DFT results

DFT-r2SCAN predicts that the ThPd(001) surface (Pnma) (film thickness 8.7 Å) has an E<sub>surf</sub> of 1.45 J m⁻².
MEAM (force field) gives the CoCu(001) surface (P2/m) (film thickness 6.1 Å) an E<sub>surf</sub> of 1.41 J m⁻².
DFT-PBE gives the (11-20) surface of TaNbC (P3m1) (7.8 Å film) (remark: doubtful: it includes the strain energy of another functional's geometry) an E<sub>surf</sub> of 3.21 J m⁻².
DFT (LDA) gives the Ruddlesden-Popper Ba<sub>2</sub>RuO<sub>4</sub>(001) surface (film thickness 6.7 Å) (remark: doubtful: it includes the strain energy of another functional's geometry) an E<sub>surf</sub> of 0.58 J m⁻².
PET-MAD-S 1.6 (machine-learned potential) predicts that the wurtzite mercury sulfide(10-10) surface (film thickness 7.4 Å) has an E<sub>surf</sub> of 0.19 J m⁻².
WC gives the (11-20) surface of GaAl2P3 (P3m1) (5.8 Å film) (remark: doubtful: it includes the strain energy of another functional's geometry) an E<sub>surf</sub> of 1.01 J m⁻².
WC gives the (110) surface of W (Im-3m) (4.5 Å film) (remark: doubtful: it includes the strain energy of another functional's geometry) an E<sub>surf</sub> of 3.38 J m⁻². Experimentally, W (Im-3m) has a mean surface energy of 2.9 J/m².
DFT-PBE gives the HfCoNiSi<sub>2</sub>(100) surface (I-4m2) (film thickness 7.4 Å) (remark: doubtful: it includes the strain energy of another functional's geometry) an E<sub>surf</sub> of 2.47 J m⁻².
revTPSS predicts that the cubic indium nitride(110) surface (film thickness 8.9 Å) (remark: doubtful: it includes the strain energy of another functional's geometry) has an E<sub>surf</sub> of 1.36 J m⁻².
PET-OMat-S (machine-learned potential) predicts that the TiMoAl<sub>4</sub>(100) surface (P2/m) (film thickness 18.3 Å) has an E<sub>surf</sub> of 1.49 J m⁻².
EAM (force field) predicts that the (110) surface of CoPt3Ni2 (P4/mmm) (3.8 Å film) has an E<sub>surf</sub> of 2.60 J m⁻².
DFT-PBEsol gives the epsilon-tantalum nitride(10-11) surface (P-62m) (film thickness 4.9 Å) an E<sub>surf</sub> of 2.60 J m⁻².
DFT-PBE predicts that the (110) surface of MnZn (Pm-3m) (8.3 Å film) (remark: doubtful: it includes the strain energy of another functional's geometry) has an E<sub>surf</sub> of 1.49 J m⁻².
DFT-PBEsol gives the LaNiZn(10-10) surface (P-62m) (film thickness 6.2 Å) an E<sub>surf</sub> of 1.30 J m⁻².
DFT-r2SCAN predicts that the (010) surface of Pb3Se2Te (P21/m) (8.8 Å film) (remark: doubtful: it includes the strain energy of another functional's geometry) has an E<sub>surf</sub> of 0.31 J m⁻².
PET-OMat-S (machine-learned potential) predicts that the Nb<sub>2</sub>Mo<sub>3</sub>(001) surface (C2/m) (film thickness 13.7 Å) has an E<sub>surf</sub> of 2.70 J m⁻².